## HfNiGe (F-43m)
PBE results
bulk modulus: 143 GPa

## SnZrO₃ (Pm-3m)
LDA results
bulk modulus: 181 GPa

## Sr2TiFeO6 (Fm-3m), on the lattice of Sr2RuFeO6
PBEsol results
remark: doubtful
bulk modulus: 154 GPa

## In₃PAsSb (Imm2)
PBEsol results
bulk modulus: 54 GPa

## GaAlN2 (Pmn21)
PET-MAD-S 1.6 (machine-learned potential) results
bulk modulus: 194 GPa

## TiSiN2O (Cc)
SevenNet-l3i5 (machine-learned potential) results
bulk modulus: 116 GPa

## cubic perovskite BTO
LDA results
bulk modulus: 195 GPa
expt.: bulk modulus = 200 GPa (cubic perovskite)

## B2 CoAl (Pm-3m)
PBEsol results
bulk modulus: 196 GPa
expt.: bulk modulus = 162 GPa (CsCl type)

## La2BiFeO6 (R-3)
MACE-MPA-0 (machine-learned potential) results
bulk modulus: 93 GPa

## In₄GaAlN₆ (P3m1)
r2SCAN results
bulk modulus: 155 GPa

## ordered Ge₀.₂₅Sn₀.₇₅ (P-4m2)
GFN1-xTB (tight binding) results
bulk modulus: 62 GPa

## LiPSe2 (C2/m)
PET-OMat-S (machine-learned potential) results
bulk modulus: 18 GPa

## TaTi₂VO₈ (Cm)
PET-OMat-S+D3(BJ) (machine-learned potential) results
bulk modulus: 176 GPa

## Y₂InN₃ (P-3m1)
PET-MAD-S 1.6 (machine-learned potential) results
bulk modulus: 171 GPa

## In₄GeO₈ (C2/m)
MACE-MPA-0 (machine-learned potential) results
bulk modulus: 76 GPa

## TaMoN (R3m)
PET-OMAD-S (machine-learned potential) results
bulk modulus: 292 GPa